Computed values

SOGGA run on PdWP2 (space group P63/mmc) finished: average volume per atom = 14.6 A^3/atom
SevenNet-0 (machine-learned potential) run on Na5H4Cl (space group Immm) finished: lowest q = 0 optical phonon frequency ν_opt (minus sign if imaginary) = 36.75 cm^-1
PBEsol+DMFT run on Mo3PtSe8 (space group R-3) finished: maximum long-time d-shell magnetic moment in the paramagnetic phase = 1.177 μB, largest instantaneous d-shell magnetic moment = 2.061 μB
mTASK run on SnGeSi4 (space group Imm2) finished: electron effective mass m* = 0.29 mₑ
PET-OMAD-S (machine-learned potential) run on In2SbN (space group P-4m2) finished: average volume per atom = 23.6 A^3/atom
r2SCAN run on Cs2AuP (space group Cmcm) finished: average volume per atom = 35.2 A^3/atom
PET-OMAD-S+D3(BJ) (machine-learned potential) run on Li2Au2TiS4 (space group I-42m) finished: average volume per atom = 18.1 A^3/atom
HSE06 run on Cu2MnSiSe4 (space group I-42m), +1.6% biaxial strain in the (001) plane, other dimensions held (remark: without LO-TO splitting) finished: highest phonon wavenumber at q = 0 (without LO–TO splitting) = 405 cm^-1
r²SCAN-L run on Sc2BiO2 (space group I4/mmm) finished: density of states N(E) averaged over approximately E_F ± 0.4 eV = 0.130 states/eV per atom
SevenNet-l3i5 (machine-learned potential) run on Fe8B3C (space group P422) finished: average volume per atom = 8.9 A^3/atom
rVV10 run on 1T-VS2, +2.4% uniaxial strain along [11-20] finished: theoretical E_gap = 0.00 eV
PBEsol run on IrRhPt4Al6 (space group I4/mmm) finished: average volume per atom = 14.1 A^3/atom
optB86b-vdW run on K2NiF4-type Ca2SiO4 (space group I4/mmm) finished: lowest q = 0 optical phonon frequency ν_opt (minus sign if imaginary) = 198.4 cm^-1
BEEF-vdW run on GaSb3Se4Te2 (space group R3m), -0.8% biaxial strain in the (0001) plane finished: E_strained − E_unstrained = 0.923 meV per atom, average in-plane normal stress (+ tensile, − compressive) = -0.590 GPa
PBEsol run on ordered InAs0.75Sb0.25 (space group R3m) finished: heat of formation = -0.15 eV atom⁻¹
PBEsol run on Y6C3Se2S (space group C2/m), +1% biaxial strain in the (001) plane finished: density of states N(E) averaged over approximately E_F ± 0.4 eV = 0.158 states/eV per atom, E_strained − E_unstrained = 2.625 meV per atom, average in-plane normal stress (+ tensile, − compressive) = 2.186 GPa